Computed values

| formula | space group | case | method | remark | result |
|---|---|---|---|---|---|
| elemental ruthenium | P6$_3$/mmc, no. 194 | freestanding 0.27 nm (11$\bar{2}$0) film, 2-atomic-layer-thick film | RPBE on rescaled r²SCAN geometries | this method missed its lab check on elements' work functions | work function 4.36 eV |
| Cp adlayer on silicon-terminated CoSi$_2$(111) | - | supercell area of 1.12 nm² | rev-vdW-DF2 | lies above a mixture of thinner and denser layers in rev-vdW-DF2; the thin slab's top layer has slid | Φ at 4.5 adsorbates per nm² 3.94 eV; average net Bader charge on each adsorbate at 4.5 nm^-2 -1.07 e |
| osmium | P6$_3$/mmc, no. 194 | isolated [0001] nanowire with a diameter of 1.5 nm, made, 54 atoms per unit cell | DFT (r2SCAN) | this method missed its lab check on elements' work functions; magnetic here, unlike the bulk, perhaps spuriously | work function 4.99 eV |
| CoSi | P213 | free-standing 0.44 nm thick (100) film, 8 atomic layers, both faces Co/Si-terminated and cut 1.32 Å above the next Co/Si layer | DFT (r2SCAN) | this method missed its lab check on elements' work functions; magnetic here, unlike the bulk, perhaps spuriously | work function 4.77 eV |